First-principles data

r2SCAN0 run on RbMgBiBr6 (space group P312, no. 149) finished: calculated electronic band gap = 5.3 eV
HSE06 run on bcc tungsten, -0.5% [111] uniaxial strain finished: calculated electronic band gap = 0.0 eV [measured: unstrained W (Im-3m): band gap = 0 eV (a metal, no gap)]
HSE06 run on Cs2ScAlTe4 (space group C2, no. 5) finished: calculated electronic band gap = 2.8 eV
LDA run on In3GaP2Sb2 (space group C2, no. 5) (remark: doubtful: the gap is so narrow that the bands may be crossed or inverted) finished: calculated electronic band gap = 0.1 eV
r2SCAN+D3(BJ) run on As2OSeS (space group P1, no. 1), (010)-plane biaxial strain: -1.6% finished: calculated electronic band gap = 1.0 eV
DD-r2SCANH run on NaGaSnO4 (space group I-4) finished: calculated electronic band gap = 5.8 eV
DD-PBE0 run on ordered Mg0.5Cd0.5S (space group R3m, no. 160), (0001)-plane biaxial strain: +0.75% finished: calculated electronic band gap = 3.2 eV
HSE06 run on ordered BaTe0.25Se0.75 (space group R-3m, no. 166) finished: calculated electronic band gap = 2.5 eV